HSE06 ΔSCF on r²SCAN+rVV10 geometries gives an O atom (bonded to C, and to Al of the surface; accepting an H bond from O) of intact adsorbed 2,2,6,6-tetramethyl-3,5-heptanedione (enol) on amorphous Al2O3 with 7.2 OH per nm² (coverage 0.45 per nm²) (remark: its lab check passed, but had no case like this; one small patch, and a learned potential made the glass; the surface is metastable, as it has a lower form) an O 1s core-level binding energy (CLBE, from the surface's pre-adsorption vacuum level, aligned to one measured peak) of 537.53 eV and a binding energy offset of the oxygen 1s photoemission peak from the substrate's own peak of 1.54 eV.
LAK on r²SCAN geometries gives an O atom (neighbours Ga at 1.83 Å (which has 3 O), Ga at 1.85 Å (4 O), Ga at 2.19 Å (4 O); 1.78 Å from the defect) at an O vacancy holding one H (charge 0; as H on metal; the missing O was bonded to 3 Ga; nearest metals Ga at 1.6 Å, Ga at 2.2 Å, Ga at 2.6 Å, Ga at 2.8 Å and Ga at 3.1 Å) in amorphous In-Ga oxide (In:Ga = 1:2) (remark: a learned potential made the glass; this form is never the stable one in HSE06) a s-like net spin within the atom's PAW radius of 0.006 electrons and a p component of the local spin magnetization in the PAW sphere of 0.085 electrons.
RPBE//rev-vdW-DF2 gives the reaction Ti(N(CH3)2)2Cl* → Ti(N(CH3)2)Cl* + N(CH3)2* on Si/Ti-terminated C54-TiSi2(131) (axes a < b < c) a reaction barrier measured from the adsorbed reactant of 1.08 eV.
r²SCAN predicts that the complex formed by carbon at the oxygen position and zirconium at the hafnium position in ferroelectric orthorhombic hafnium oxide (charge +1, at a 4-fold site of O, C1 symmetry, atom: the defect's C, with 1 O, 3 Hf and 1 Zr as neighbours) has a highest local vibrational mode (LVM) frequency with only this atom allowed to move of 768 cm⁻¹, a single-atom vibrational frequency along the axis of intermediate stiffness with all other atoms frozen of 624 cm⁻¹ and a single-atom vibrational frequency in the softest direction with all other atoms frozen of 484 cm⁻¹.
r²SCAN+rVV10 predicts that the reaction Si-O + H2S → Si-SH + H-O of one molecule with one Si-O bond in organosilicate glass (SiCOH) with CH3/Si = 1/3 (Si30C10O55H30 model) (one 1.6 Å bond taken as typical, in a 145° Si–O–Si linkage with 4 O on the attacked Si and 2 Si on the leaving-group O, once the product has formed) (remark: the glass is a bond-switching model) has a Si(attacked)–O(leaving) distance of 3.46 angstrom, a d(Si–S) between the attacked atom and the S from the molecule of 2.10 angstrom, a distance between the S of the molecule and the transferred H of 2.97 angstrom and a d(O_leaving–H_transferred) of 0.97 angstrom.
r²SCAN predicts that zirconium at the niobium position in Nb4N3 (I4/mmm, No. 139) (lowest-energy inequivalent site, rich limits bounded by the elemental phases or spontaneous vacancy formation, competing compounds not considered) (remark: not checked against measurements) has a defect formation energy of dissolved Zr, Nb-rich chemical potentials, bulk Zr reference of -1.24 eV and a defect formation energy of dissolved Zr, N-rich chemical potentials, bulk Zr reference of -2.87 eV.
ωB97M-V/C-PCM//B3LYP-D4 gives the aqueous cleavage of the Si-O bond of Si(CH2OH)(OH)2-OSiH3 (a cluster model of a low-k film or a silane's monolayer) by water (helped by H3PO4) (3 further explicit waters, etchant at 1 mol/L, an alternative to the lowest path found, associative path) (remark: this method missed its lab check; a structure keeps a stray imaginary mode) a Gibbs free energy barrier at 25 °C (largest rise from the reactants or any preceding minimum) of 80.3 kJ/mol.
ωB97M-V//ωB97X-D3(BJ) predicts that the gas-phase protolysis RuF5 + HN(CH3)2 → Ru(N(CH3)2)F4 + HF (remark: this method missed its lab check on activation energies; spin-contaminated) has a ΔH‡(298 K) relative to separated reactants on the doublet surface of -50.1 kJ/mol.
HSE06 on r²SCAN geometries gives an O atom (bonded to 3 Zn; 3.21 Å from the defect) at an O vacancy holding two H (charge 0; as two H on metals; the missing O was bonded to 2 Ga and 1 Zn; nearest metals Ga at 1.8 Å, Ga at 1.9 Å, Zn at 2.5 Å, Ga at 2.6 Å and Zn at 3.2 Å) in a-In–Ga–Zn–O with cation ratio In:Ga:Zn = 1:3:6 (remark: such values missed their lab check; a learned potential made the glass) a NQCC C_Q for ¹⁷O of 4.22 MHz.
G0W0 from r²SCAN + r²SCAN relaxation energies gives the silver interstitial in ordered ZnSe0.25S0.75 (P-43m, No. 215) (ordered phase of the alloy) (remark: a lower state may be missing; less sure for a partly filled d or f shell; the host's gap may be too narrow; not converged with the cell's size; not checked against measurements) a (1+/1−) level relative to the valence band maximum of 3.15 eV.
DD-PBE0 on HSE06 geometries gives the complex formed by a gallium-on-arsenic antisite and silicon at the arsenic position in zinc-blende gallium arsenide (charge 0, spin 1/2, about C1 symmetry, nucleus: Si with 4 Ga at 2.36 to 2.45 Å, part of the defect, 4.09 Å from the atom with the most spin) (remark: sensitive to the k-mesh; the isotropic part lacks core polarization) a ²⁹Si isotropic hyperfine coupling constant of -0.26 MHz and an anisotropic HF interaction constant b for ²⁹Si (defined by A∥ = a + 2b) of -1.51 MHz.
PBEsol on r²SCAN geometries predicts that one impact of a neutral 25 eV Ar atom on GaN (0001) bearing three Cl atoms for each four Ga atoms of the top layer (normal incidence, b(Cl) = 1.42 Å and b(Ga) = 0.16 Å, with Cl 1.8 Å above and Ga 0.1 Å below the top, Ts = 0 K, taken at maximum projectile force) (remark: not checked against measurements; one trajectory, not a mean) has a potential energy referenced to the undisturbed surface and a distant projectile of 10.22 eV.
optB88-vdW//rev-vdW-DF2 gives Si3H8* dissociation to SiH3SiH2SiH2* and H* on the Ni/Si-terminated NiSi(111) surface at a preadsorbed Cl coverage of 6.9 nm⁻² (supercell area of 1.16 nm²) (remark: not checked against measurements; an adsorbed state may be short-lived; the layer rearranges into a higher form than its reference, and a lower one may exist) a surface reaction energy ΔE, each adsorbate in its own cell of -0.09 eV.
GGA-PBEsol predicts that a single Co adatom on a coherently strained Ag bilayer on a substrate of Ru(0001) (remark: not checked against measurements; the adatom is metastable, as it's lower once it enters or rearranges the surface; it may sink or react before it hops; the adatom is partly embedded, or the surface buckles under it; the added element's arrangement is assumed) has an Ed (hopping, easiest direction) of 0.046 eV.
r²SCAN predicts that a Ga atom (bonded to 4 O; 3.21 Å from the defect) at interstitial H (charge -1; as a hydroxyl; nearest metals Ga at 2.3 Å, Ga at 2.4 Å, Ga at 2.6 Å, Ga at 2.7 Å and Zn at 3.1 Å) in a-Ga-Zn-O (cation ratio Ga:Zn = 5:1) (remark: not checked against measurements; a learned potential made the glass; metals trap two of the electrons; without the cell's charged background, about 0.2 eV higher per unit of positive charge; with the core hole its sign may differ) has an initial-state Ga 1s core-level shift (CLS) from the mean Ga binding energy in the defect-free film of 0.45 eV and an initial-state Ga 1s core-level shift (CLS) from the same atom's binding energy in the pristine structure of -0.03 eV.
LAK on r²SCAN+rVV10 geometries gives HfS2 (P-3m1) with 2.08% of the Hf sites occupied by Nb (3.1×10²⁰ cm⁻³) (bulk layered crystal, periodic array of neutral dopants, at the undoped r2SCAN+rVV10 lattice, site symmetry 2/m, no spin-orbit coupling) (remark: not checked against measurements; another form is close in energy, and other methods may prefer it) a conduction electron group velocity as a fraction of the undoped band's at the filling level for one electron per dopant atom, corrected for folding by the dopant superlattice of 0.98, an unfolded conduction-band spectral weight at the Fermi level expected for one electron per dopant of 91 %, a fraction of conduction-band weight on niobium at the level one electron per dopant would fill to of 2.8 % and a contribution of the replaced host atom to the conduction band before doping, at the Fermi level for one electron per dopant of 1.7 %.
DD-PBE0 on HSE06 geometries gives Al on Si's site next to P on Si's site in ZrSiO4 (I41/amd) (charge +1, spin 1/2, about Cs symmetry, nucleus: O with 1 Al at 1.81 Å and 2 Zr at 2.23 to 2.34 Å, with the most spin) an isotropic hyperfine interaction with the oxygen-17 nucleus of -48.0 MHz, an anisotropic part b of the ¹⁷O hyperfine interaction (A∥ = a_iso + 2b) of -127 MHz, a ¹⁷O quadrupole coupling constant of -14.8 MHz and a spin density integrated over the atom's Voronoi cell of 0.861 electrons.
LAK on r²SCAN geometries gives a Zn atom (bonded to 4 O; 3.31 Å from the defect) at an O vacancy (charge 0; the missing O was bonded to 1 In and 2 Zn; nearest metals Zn at 1.6 Å, Zn at 1.6 Å, In at 2.1 Å, Zn at 2.8 Å and In at 3.0 Å) in a-In–Ga–Zn–O with cation ratio In:Ga:Zn = 1:1:2 (remark: such values missed their lab check; a learned potential made the glass) a C_Q(⁶⁷Zn) of -25.6 MHz.
r²SCAN gives an O atom (bonded to 1 In and 3 Zn; 3.82 Å from the defect) at an O vacancy holding one H (charge -1; as H on metal; the missing O was bonded to 1 In and 3 Zn; nearest metals Zn at 2.2 Å, Zn at 2.2 Å, Zn at 2.2 Å, In at 2.3 Å and Zn at 2.7 Å) in amorphous In-Zn oxide (In:Zn = 1:1) (remark: not checked against measurements; a learned potential made the glass; it may ionize in a larger cell; metals trap two of the electrons, and in HSE06 such forms are almost never as stable as charge +1; without the cell's charged background, about 0.2 eV higher per unit of positive charge; with the core hole its sign may differ) an initial-state O 1s core-level shift (CLS) from the mean O binding energy in the defect-free film of 0.35 eV and an initial-state O 1s core-level shift (CLS) from the same atom's binding energy in the pristine structure of -0.15 eV.
rev-vdW-DF2 predicts that the reaction AlH(CH3)2* → AlH(CH3)* + CH3* on Al/Ni-terminated NiAl(110) precovered with 3.7 (Cp) per nm² (1.64 nm² cell) (remark: this method missed its lab check on clean surfaces' barriers; the barrier may be far too high, as the path may not begin at the reactant's lowest pose; any barrier to entering the layer is left out) has a transition-state level on the energy profile, with the gas-phase reactant as zero of -0.76 eV.
ωB97M-V//ωB97X-D3(BJ) gives the gas-phase ion-pair formation e⁻ + GeH3(NMe2) → GeH3⁻ + NMe2⁺ (rearranged) + e⁻ (remark: not checked against measurements) a thermodynamic threshold energy at 0 K of 7.10 eV.
r²SCAN predicts that a Zn atom (bonded to 4 O; 3.32 Å from the defect) at an O vacancy (charge +2; the missing O was bonded to 1 Ga and 3 Zn; nearest metals Ga at 2.1 Å, Zn at 2.4 Å, Zn at 2.4 Å, Zn at 2.6 Å and Zn at 3.3 Å) in amorphous Ga-Zn oxide (Ga:Zn = 1:2) (remark: not checked against measurements; a learned potential made the glass; includes a lasting rearrangement of the glass; without the cell's charged background, about 0.2 eV higher per unit of positive charge; with the core hole its sign may differ) has an initial-state Zn 1s core-level shift (CLS) from the mean Zn binding energy in the defect-free film of -0.14 eV and an initial-state Zn 1s core-level shift (CLS) from the same atom's binding energy in the pristine structure of 0.05 eV.
transition-state theory on RPBE//r²SCAN+rVV10 gives the reaction O-H* + (O)2Ta(NMe2)3* → (O)3Ta(NMe2)2* + HNMe2 (later ligand exchange; following O-H* + Ta(NMe2)5 → O-Ta(NMe2)4* + HNMe2 and then O-H* + O-Ta(NMe2)4* → (O)2Ta(NMe2)3* + HNMe2; the grafted Ta is bonded to two O of the surface) on amorphous SiO2 with 4.1 OH per nm² (1.45 nm² cell) (remark: r2SCAN+rVV10 missed its lab check on barriers; a higher saddle may lie on the way; one patch of a glass that a learned potential made) a log₁₀(k/s⁻¹) for barrier crossing at 100 °C of 5.5, a log₁₀(k/s⁻¹) for barrier crossing at 200 °C of 7.1, a log₁₀(k/s⁻¹) for barrier crossing at 300 °C of 8.1 and a log₁₀(k/s⁻¹) for barrier crossing at 400 °C of 8.8.
r²SCAN-D4//ωB97X-D3(BJ) predicts that the gas-phase dissociative electron attachment e⁻ + WCl5(OSiMe3) → WCl4(OSiMe3) + Cl⁻ (remark: not checked against measurements) has a thermodynamic threshold energy at 0 K of -0.99 eV.
LDA on r²SCAN+rVV10 geometries gives a ferroelectric Pca2_1 Hf0.5Zr0.5O2(001) film sandwiched between Mo(110) electrodes under short-circuit conditions (8-cation-layer monodomain film, cation-ordered, biaxially strained by +1%, sharp interfaces, bcc Mo electrodes strained to the film lattice, P referenced to cubic fluorite) (remark: the same calculation in HSE06 missed its lab check) an n-type Schottky barrier with polarisation pointing towards the interface of 1.05 eV.
RPBE + harmonic transition-state theory on rescaled r²SCAN geometries and vibrations gives I_i migration in AlIr (Pm-3m, No. 221) (HI and H2 partial pressures of 1 bar each, dilute-solution approximation, compound formation neglected) (remark: not checked against measurements; the real crystal is probably full of vacancies, unlike this ideal one; the small cell strains the interstitial, raising its energy; the small cell strains the saddle, raising its energy) a base-10 logarithm of the permeability in atoms per meter per second at 100 °C of -174.7, a base-10 logarithm of the permeability in atoms per meter per second at 400 °C of -89.3 and a base-10 logarithm of the permeability in atoms per meter per second at 800 °C of -49.6.
r²SCAN predicts that tungsten (Pm-3n, No. 223) (A15-type structure, tensile axis [111], uniaxial stress state) has an ε_trans (⊥ load, ⊥ [1-10]) at ε_axial = +15% of -4.5 %, an ε_trans (⊥ load, ⊥ [1-10]) at ε_axial = +17.5% of -5.3 %, an ε_trans (⊥ load, ⊥ [1-10]) at ε_axial = +20% of -6.1 % and an ε_trans (⊥ load, ⊥ [1-10]) at ε_axial = +22.5% of -6.8 %.
HSE06 on r²SCAN geometries gives an O atom (bonded to 1 In and 3 Zn; 3.62 Å from the defect) at an O vacancy holding one H (charge -1; as H on metal; the missing O was bonded to 4 Zn; nearest metals Zn at 1.6 Å, Zn at 1.6 Å, Zn at 1.8 Å, Zn at 2.1 Å and Zn at 3.3 Å) in a-In-Zn-O (cation ratio In:Zn = 1:2) (remark: such values missed their lab check; a learned potential made the glass; it may ionize in a larger cell; metals trap two of the electrons, and in HSE06 such forms are almost never as stable as charge +1) a NQCC C_Q for ¹⁷O of 3.15 MHz.
transition-state theory on r²SCAN+rVV10 predicts that the reaction SiH2Cl* → SiHCl* + H* (decomposition of an adsorbed fragment; the group's H moves to a surface Si atom that is three or more bonds from its site, and its Si atom bonds to a surface Ge atom that is two bonds from its site) at the two atoms of one dimer (Si-SiH2Cl and Si-Cl) on otherwise bare Si(001)-2×1 with one Ge atom in the nearest like top site that isn't bonded to the site (2.36 nm² supercell) (remark: this method missed its lab check on barriers; a bare dimer is flat rather than buckled in some state; a spin crossing wasn't calculated; a structure isn't fully relaxed; the reference surface relaxed to a lower form) has a log10 of the rate constant in s⁻¹ at 400 °C of 6.0, a log10 of the rate constant in s⁻¹ at 600 °C of 7.6, a log10 of the rate constant in s⁻¹ at 800 °C of 8.6 and a log10 of the rate constant in s⁻¹ at 1000 °C of 9.3.
DD-PBE0 gives an interstitial N2 molecule in amorphous In-Zn oxide (In:Zn = 1:3) (at a site beside a void where it rests at charge 0 as an N2 molecule, with N bonded to no metal, and N bonded to Zn at 2.27 Å, Fermi level at the conduction band minimum, against N2 gas) (remark: a learned potential made the glass; not checked against measurements; without dispersion; one site in one model) a formation energy at charge 0 of 1.46 eV.
transition-state theory on RPBE with r²SCAN+rVV10's prefactor gives an isolated Co atom on Cu(100) precovered with 1/4 monolayer of S (remark: not checked against measurements; the added element's arrangement is assumed) a surface-diffusion hop rate per path, lowest-barrier direction, 25 °C of 5e-05 s⁻¹, a surface-diffusion hop rate per path, lowest-barrier direction, 100 °C of 0.14 s⁻¹, a surface-diffusion hop rate per path, lowest-barrier direction, 250 °C of 1100 s⁻¹ and a surface-diffusion hop rate per path, lowest-barrier direction, 400 °C of 160000 s⁻¹.
harmonic transition-state theory on rev-vdW-DF2 gives the Rh(CH2CHCH2)3* + O* → Rh(CH2CHCH2)2(CH2CHCH)* + OH* step on the (100) surface of Rh (remark: this method missed its lab check on barriers; a bond is so stretched that an adsorbate may be little more than its pieces; the barrier may be far too high, as the path may not begin at the reactant's lowest pose) a log10 of the forward rate constant in site⁻¹ s⁻¹ at 200 °C and unit coverages of 3.7, a log10 of the forward rate constant in site⁻¹ s⁻¹ at 300 °C and unit coverages of 5.2, a log10 of the forward rate constant in site⁻¹ s⁻¹ at 400 °C and unit coverages of 6.2 and a log10 of the reverse rate constant in s⁻¹ at 300 °C, per site at unit coverages of 0.9.